chalcopyrite MgSiAs2 (space group I-42d) by diffusion Monte Carlo on cohesion (with LDA's fixed nodes, against r2SCAN) -> correction by diffusion Monte Carlo to the cohesive energy -0.05 eV per atom
AsOYZn (space group #129), (102) slab by r2SCAN+rVV10 -> ionization potential 3.91 eV
Nb2FeAl3 intermetallic (space group #194), (10-10) slab by r2SCAN meta-GGA -> work function 4.13 eV
Ag2BeSiTe4 (space group #82) by HSE06 hybrid DFT -> calculated band gap 1.70 eV
Hf3S4 (hafnium sulfide) (space group #65) by r2SCAN meta-GGA -> calculated band gap 0.00 eV
Hf6NiAl2 intermetallic (space group #189), temperature: 300 by Boltzmann equation in r2SCAN (remark: without scattering by electrons; metallic, and in good metals electrons carry most of the heat; the lattice part leaves out scattering by electrons, so may be too high) -> mean lattice thermal conductivity at 300 K by the Boltzmann equation in r2SCAN 3.23 W/(m K), lattice thermal conductivity in its worst direction at 300 K by the Boltzmann equation in r2SCAN 3.23 W/(m K), ratio of the best direction's lattice thermal conductivity to the worst's at 300 K by the Boltzmann equation in r2SCAN 1.01
Fe2Co intermetallic (space group #139) by r2SCAN meta-GGA -> formation energy -0.17 eV per atom
TbRh2Ge2 (space group I4/mmm), (104) surface by r2SCAN meta-GGA -> surface energy 1.38 J/m²
Al2HgO7Sb2 (space group #155) by HSE06 hybrid DFT -> calculated band gap 3.73 eV
In2Ti5N3 (space group R-3m) by r2SCAN meta-GGA -> bulk modulus 166 GPa
Cl2ISi (space group #12) by rev-vdW-DF2 -> density 2.73 g/cm³, energy above competing phases 37 meV/atom
Fe3GaAl2 (space group P4/mmm), (103) surface by r2SCAN meta-GGA -> work function 4.71 eV